DFT results

DFT (PBEsol) predicts that ordered WGe0.2Si0.8 (space group P4/mmm, tetragonal) has a bulk modulus B0 of 242 GPa.
DFT-LDA gives ordered Ba2AsBr0.5I0.5 (space group R-3m, rhombohedral) a bulk modulus B0 of 33 GPa.
DFT (PBEsol) predicts that LuAuSi (space group P63mc) has a bulk modulus B0 of 118 GPa.
MACE-MPA-0 (machine-learned potential) predicts that Sr4Ga6O12Te (space group I-43m) has a bulk modulus B0 of 64 GPa.
PET-OMat-S (machine-learned potential) gives ZrRuZn2 (space group P4/mmm, tetragonal) a bulk modulus B0 of 133 GPa.
DFT (r2SCAN) predicts that Hf2ZrAlC4 (space group Pmmm, orthorhombic) has a bulk modulus B0 of 225 GPa.
DFT (PBEsol) predicts that Bi2S2Se (space group Immm, orthorhombic) has a bulk modulus B0 of 40 GPa.
DFT-LDA predicts that Mn2FeNi (space group Pmm2) has a bulk modulus B0 of 323 GPa.
MACE-MPA-0 (machine-learned potential) gives HfIn3N4 (space group Pm-3m) a bulk modulus B0 of 160 GPa.
DFT (PBEsol) gives BaZnInSn (space group R3m, rhombohedral) a bulk modulus B0 of 39 GPa.
MACE-MPA-0 (machine-learned potential) predicts that La2GdAl3Te6 (space group P1, triclinic) has a bulk modulus B0 of 46 GPa.
DFT (PBEsol) gives MgSc2In (space group P4/mmm) a bulk modulus B0 of 64 GPa.
DFT (PBEsol) predicts that MgNiP (space group P4/nmm, tetragonal) has a bulk modulus B0 of 114 GPa.
DFT (PBEsol) gives Pb7CdTe8 (space group Pmmm, orthorhombic) a bulk modulus B0 of 46 GPa.
DFT (PBEsol) gives SrAg2PbGe (space group Imm2, orthorhombic) a bulk modulus B0 of 58 GPa.
PET-MAD-S 1.6 (machine-learned potential) predicts that SrLaAu2P2 (space group P-3m1) has a bulk modulus B0 of 68 GPa.
SevenNet-0 (machine-learned potential) gives YHfZn2 (space group P4/mmm, tetragonal) a bulk modulus B0 of 85 GPa.
PET-MAD-S 1.6 (machine-learned potential) predicts that ordered Cd0.25Zn0.75Se0.25Te0.75 (space group Amm2, orthorhombic) has a bulk modulus B0 of 46 GPa.
rev-vdW-DF2 predicts that CdAgBi (space group P63mc, hexagonal) has a bulk modulus B0 of 51 GPa.
HISS predicts that MnAlSn (space group I4mm) has a bulk modulus B0 of 148 GPa.
MACE-MPA-0 (machine-learned potential) gives TiTa2Ru5Al2 (space group P4/mmm, tetragonal) a bulk modulus B0 of 223 GPa.
MACE-MPA-0 (machine-learned potential) predicts that Hf3VN4 (space group Pmmm, orthorhombic) has a bulk modulus B0 of 258 GPa.
DFT (PBEsol) predicts that CdHgSeS (space group Cc) has a bulk modulus B0 of 56 GPa.
DFT (PBEsol) gives YTiSb (space group P4/nmm, tetragonal) a bulk modulus B0 of 94 GPa.
DFT (PBEsol) gives CaCu2O4 (space group Pmna, orthorhombic) a bulk modulus B0 of 85 GPa.
PET-OMAD-S (machine-learned potential) gives Cd3Zn3S5Se (space group P3m1) a bulk modulus B0 of 64 GPa.
DFT (PBEsol) gives WNbMo6 (space group Amm2) a bulk modulus B0 of 273 GPa.
HISS+SOC gives RbHgGaF6 (space group P312, trigonal) a bulk modulus B0 of 31 GPa.
DFT-LDA predicts that CsZnI3 (space group Cmc21) has a bulk modulus B0 of 13 GPa.
DFT (PBEsol) predicts that KMg4SbBi2 (space group P4/mmm, tetragonal) has a bulk modulus B0 of 24 GPa.
HSE12s predicts that Ta2TiIr (space group Fm-3m) has a bulk modulus B0 of 243 GPa.
DFT (PBEsol) predicts that YScZn4 (space group C2/m, monoclinic) has a bulk modulus B0 of 76 GPa.